Formula & Symmetry & Case & Method & Calculated band gap E$_{g}$ [eV] \\
\hline
barium magnesium fluoride (BaMgF$_{4}$) & - & thin film exposing the (010) face, ca. 7 Å thick, outermost fluorine exchanged for hydrogen & DFT (r2SCAN) & 3.87 \\
vanadium iron aluminum silicide (VFe$_{4}$AlSi$_{2}$) & R$\bar{3}$m, #166 & - & hybrid DFT (HSE06) & 1.43 \\